Crystal	Case	Method	Remark	Result
Si3N4 layer on the (001) surface of silicon	Si atom (bonded to 4 Si at 2.35 to 2.42 Å; 2.3 Å from the defect's centre; 7.8 Å into the Si from the other interface) at a Si vacancy (charge -1; spin moment 1 μB; 9.3 Å into the Si from the interface) in a stack	PBEsol ΔSCF on HSE06 geometries	atoms' shifts narrowly missed their lab check; one small model of the interface; the frozen core made Si's shifts 12% too large in test molecules	Si 2p core-level shift in the initial-state approximation, with respect to the same atom in the absence of the defect -0.28 eV; final-state (screening) contribution to the Si 2p binding energy shift relative to the same atom in the defect-free structure -0.09 eV
SiO2/Si(001) (model 3)	Si atom (bonded to 1 H at 1.49 Å and 3 Si at 2.31 to 2.33 Å; bonded to the added H; 2.1 Å into the Si from the interface) at a Si vacancy with added H (charge 0; spin moment 1 μB; 3.0 Å into the Si from the interface) in a stack	PBEsol ΔSCF on HSE06 geometries	atoms' shifts narrowly missed their lab check; one small model of the interface; atoms move off their sites; the frozen core made Si's shifts 12% too large in test molecules	Si 2p core-level shift in the initial-state approximation, with respect to the same atom in the absence of the defect -0.20 eV; final-state (screening) contribution to the Si 2p binding energy shift relative to the same atom in the defect-free structure 0.14 eV
SiO2/Si3N4	Si atom (bonded to 2 O at 1.64 to 1.65 Å, 1 N at 1.70 Å and 1 Si at 2.38 Å; 1.5 Å from the defect's centre; 0.4 Å into the amorphous SiO2 from the interface) at an O vacancy (charge -1; spin moment 1 μB; 0.4 Å into the amorphous SiO2 from the interface) in a stack	PBEsol ΔSCF on HSE06 geometries	atoms' shifts narrowly missed their lab check; one small model of the interface; the carrier is trapped on other atoms nearby; the frozen core made Si's shifts 12% too large in test molecules; includes this model's interface dipole	ΔE_init(Si 2p) relative to the mean binding energy inside defect-free a-Si3N4 -0.84 eV; Si 2p binding energy shift arising from final-state effects, relative to the average line inside the amorphous Si3N4 in the absence of the defect 0.08 eV